Computed values

formula & system & method & ¹¹⁵In nuclear quadrupole coupling constant [MHz] & net spin within the atom's Voronoi cell [electrons] \\
\hline
cubic In$_2$O$_3$ & Al replacing In complexed with Mo replacing In (Al$_{In}$–Mo$_{In}$), charge +2, spin 1/2, on the In site with 6 O at a mean 2.18 Å and the In site with 6 O at a mean 2.19 Å, about C1 symmetry, nucleus: In with 6 O at 2.11 to 2.27 Å, 3.34 Å from the atom with the most spin & r²SCAN on HSE06 geometries & 129 & 0.012 \\